Crystal, Space group, System, Theory, Remark, Result, measured
rhombohedral Bi2Sb2Se3Te3, #160, -1% uniaxial strain along [11-20], PBE+D3(BJ), doubtful: the gap is so narrow that the bands may be inverted, hole effective mass (harmonic mean over directions) 0.166 mₑ, -
ZrRuGe2Si2, C2, -1% uniaxial strain along [010], GGA-PBEsol, -, cell length a 4.830 Å; unit cell dimension b 8.285 Å; lattice parameter c 5.100 Å; ρ 7.254 g/cm^3; avg. NN distance r_NN 2.638 Å; shortest bond length from Zr to its first coordination sphere 2.643 Å, -
trigonal AlInN2, #156, -, HSE06@PBE, -, calculated direct band gap 1.916 eV, "Al0.5In0.5N (alloy, wurtzite, P63mc): optical gap = 2.56 eV (film, sputtered on sapphire, degenerate n-type 10^20-10^21 cm-3, Burstein-Moss shifted)"
half-Heusler NiScSb, #216, -, rev-vdW-DF2, -, arithmetic mean of the Voigt and Reuss shear moduli 67.93 GPa; E_Hill 168.4 GPa; stiffness matrix element C11 202.7 GPa; stiffness matrix element C12 60.57 GPa; stiffness matrix element C44 65.92 GPa, -
Sn2PbSeTe2, P3m1, -, SevenNet-0 (machine-learned potential), -, stiffness matrix element C44 13.18 GPa; VRH Poisson's ratio 0.356; v_L (polycrystal) 2.887 km s⁻¹; polycrystalline transverse sound velocity 1.365 km s⁻¹; Debye temperature (elastic) 144.0 K, -
hexagonal Ca2H3PO6, #189, +3.6% uniaxial strain along [0001], LDA, -, "E_strain 4.224 meV per atom; σ (uniaxial, tension positive) 3.819 GPa", -
Cd4ZnTe5, Imm2, -1% biaxial strain in the (001) plane, PET-OMAD-S (machine-learned potential), -, cell volume per atom 32.7 Å³/atom, -
rhombohedral TiHfPb2O6, #160, +1% biaxial strain in the (11-20) plane, GLLB-SC, -, average electron effective mass 1.36 mₑ, -
trigonal Bi2Pt, #157, -4.5% biaxial strain in the (0001) plane, PET-OMat-S (machine-learned potential), -, E_strain 30.27 meV per atom; mean in-plane stress σ_∥ (positive = tensile) -4.027 GPa, -
rhombohedral Ni3Co, #166, +1.5% biaxial strain in the (0001) plane, GGA-PBEsol, -, cell volume per atom 10.6 Å³/atom, -
trigonal Ge11Sn, #156, -, GGA-PBE, -, cell volume per atom 24.9 Å³/atom, -
rhombohedral Zn2SeTe, #166, -, PET-OMAD-S (machine-learned potential), -, cell volume per atom 20.4 Å³/atom, -
InBP2, R3m, +2.4% biaxial strain in the (0001) plane, PBE+D3(BJ), doubtful: the gap is so narrow that the bands may be crossed or inverted, calculated bandgap 0.05 eV, -
rhombohedral TiSc2PbO6, #155, at 9 GPa, LDA, -, cell volume per atom 11.4 Å³/atom, -
Ca4SbBiO, I4mm, -, GGA-PBE, -, cell volume per atom 26.5 Å³/atom, -
rhombohedral Ge2Ga2Te5, #160, -, rev-vdW-DF2, -, ρ 6.226 g/cm^3; avg. NN distance r_NN 2.811 Å; cell length a 4.090 Å; lattice parameter c 50.96 Å; mean Ga-site bond distance (CN = 6) 2.886 Å, -
hcp Li, #194, +1.2% biaxial strain in the (11-20) plane, GGA-PBEsol, -, lowest zone-center optical phonon frequency (negative if imaginary) 114.4 cm⁻¹, -
TaAs, I41md, -2.25% biaxial strain in the (001) plane, LDA, doubtful, E_strain 19.16 meV per atom, -
rhombohedral NbScPSe2, #160, -, PBE+D3(BJ), -, density of electronic states g(E) within roughly 0.2 eV on either side of the Fermi level 0.424 states/eV per atom, -
monoclinic SnGe3Si2N8, #6, +1% biaxial strain in the (001) plane, PET-OMat-S (machine-learned potential), -, cell volume per atom 12.7 Å³/atom, -
alpha-PbCsBr3, -, -, GGA-PBEsol, -, calculated bandgap 1.38 eV, -
trigonal Al6Cu2AgCo, #156, "+1.6% uniaxial strain along [0001], other dimensions held", GGA-PBEsol, doubtful, E_strain 3.026 meV per atom, -
TaVSe5, I4mm, -, GGA-PBEsol, -, cell length a 6.574 Å; lattice parameter c 11.72 Å; ρ 4.109 g/cm^3; avg. NN distance r_NN 2.333 Å; shortest bond length from V to its first coordination sphere 2.284 Å; first-shell V bond distance (max.) 2.350 Å, -
tetragonal BiPd4Li2AsO8, #99, -, GGA-PBE, -, hole effective mass (harmonic mean over directions) 0.987 mₑ, -